* defect complex of C_O and H near the interface of amorphous SiO2 on amorphous InGaZnO4, depth in a-InGaZnO4 = 2.2 Å, relative to interface 2: HISS (remark: one site in one model; one charge is only metastable; the passivant doesn't stay bonded at the defect; includes a wider rearrangement of the stack; an unsure charge correction; the same calculation in HSE06 missed its lab check) thermodynamic transition level ε(+5/+4) relative to the valence band maximum of amorphous InGaZnO4 4.94 eV